Computed values

| crystal | system | method | nearest-neighbour O_ads–Mo_surf distance [angstrom] | C-H bond length of the adsorbed species [angstrom] | C-O bond length of the adsorbed species [angstrom] |
|---|---|---|---|---|---|
| CH3O adsorbed on Mo(110) precovered with 1.1 PhMe per nm² | surface cell area 1.75 nm² | rev-vdW-DF2 | 2.14 | 1.10 | 1.44 |